Simulation summary

[DFT-r2SCAN] MgPb4S5 (space group R-3m, rhombohedral): theoretical E_g = 0.59 eV
[DFT (LDA)] CeRu2Sb2 (space group I4/mmm, tetragonal): theoretical E_g = 0.00 eV